an uncharged 180° domain wall in an NbOI2-type monolayer of NbOClBr (Cl and Br on alternate bridges, with the metals paired across Cl), started between two pairs of chains, two walls per 4 cells by r2SCAN+rVV10 (remark: not checked against measurements; the wall may be at a saddle, and functionals differ widely) -> wall energy (negative if stripes are preferred) 0.18 meV/Å, wall width (from the steepest gradient between rows) 4.0 Å, peak polar displacement between the walls as a share of the uniform layer's 1
an uncharged 180° domain wall in an SnS-type monolayer of Sn2SSe (Sn and S above, Sn and Se below), started between two rows, two walls per 6 cells by PBEsol (remark: not checked against measurements; the wall may be at a saddle, and functionals differ widely) -> wall energy (negative if stripes are preferred) 9.08 meV/Å, peak polar displacement between the walls as a share of the uniform layer's 0.68